First-principles data

crystal, case, theory, remark, lattice thermal conductivity (LTC) at T = 200 K [W/m·K], lattice thermal conductivity (LTC) at T = 400 K [W/m·K], lattice thermal conductivity (LTC) at T = 600 K [W/m·K]
4H-silicon carbide, "Fe_i, 4H polytype, +2 charge state, defect concentration 1×10²⁰ cm⁻³, free-carrier scattering neglected, directionally averaged", PBEsol (partly with r2SCAN force constants) + T-matrix and Boltzmann transport, the same calculation in r2SCAN missed its lab check on dopants that give free carriers; the defect's scattering is probably a little low, 349, 152, 102